ωB97X-D3(BJ) gives gaseous Zr(NH2)3⁻ (singlet, anion of: triamidozirconium) a shortest distance from the central zirconium atom to a ligand nitrogen atom of 2.071 Å, a longest center-to-ligand Zr–N distance of 2.076 Å, a smallest nitrogen–zirconium–nitrogen angle of 114 deg and a widest N–Zr–N angle of 127 deg. ωB97X-D3(BJ) predicts that gaseous Zr(NMe2)2(OH)⁺ (singlet, cation of: bis(dimethylamido)(hydroxo)zirconium) has a shortest distance from the central zirconium atom to a ligand nitrogen atom of 1.959 Å, a longest center-to-ligand Zr–N distance of 1.980 Å, a distance between Zr and O of 1.900 Å, a N-Zr-N bond angle of 113 deg, a smallest N–Zr–O bond angle of 111 deg and a ∠(N–Zr–O)_max of 116 deg. PBE0-D3(BJ) gives gaseous Zr(NHiPr)(NMe2)3 a minimum Zr-N distance from the central atom to a ligand of 2.041 Å, a longest center-to-ligand Zr-N distance of 2.064 Å, an IAO partial charge of the central Zr atom of 1.39 e and a Bader charge of the central Zr atom of 2.40 e. r²SCAN predicts that ZrN [Fm-3m, no. 225] (tensile axis ∥ [100], all other σij = 0) (remark: past the first instability in r2SCAN) has a min. Zr-N distance at max. stress (neighbors defined at zero strain) of 2.25 Å and a d_max(Zr–N) at peak stress over pairs that are neighbors at zero strain of 2.58 Å. PBE0-D3(BJ) predicts that gaseous [Zr(NMe2)4]2 has a minimum Zr-N distance from the central atom to a ligand of 2.056 Å, a longest center-to-ligand Zr-N distance of 2.433 Å, an IAO partial charge of the central Zr atom of 1.39 e, a Bader charge of the central Zr atom of 2.42 e and a through-space distance between the two central atoms of 3.606 Å. PBE0-D3(BJ) predicts that gaseous Zr(NMe2)4(OMe2) has a minimum Zr-N distance from the central atom to a ligand of 2.064 Å, a longest center-to-ligand Zr-N distance of 2.076 Å, a Zr-O bond distance, center to ligand of 2.528 Å, an IAO partial charge of the central Zr atom of 1.39 e and a Bader charge of the central Zr atom of 2.43 e.